First-principles data

crystal  case  method  remark  band-unfolding weight on the Fermi surface [%]  C character of the band at the Fermi surface [%]  Fermi-surface band character from the original atom on the dopant site, before substitution [%]
BAs (F-43m) with C on 6.25% of the B sites (2.3×10²¹ cm⁻³)  periodic array of neutral dopants, at the undoped r2SCAN lattice, no spin-orbit coupling  LAK on r2SCAN geometries  not checked against measurements; the band is ill-defined at some k-points  69  12  2.7